According to PBEsol, tin in No. 74 (-4.5% biaxial strain in the (001) plane, other dimensions held) has a density of states within about 0.2 eV of the Fermi level of 0.403 states/eV per atom, a mean Fermi velocity of 13.57 10⁵ m/s and a mean in-plane stress, positive in tension of -8.328 GPa.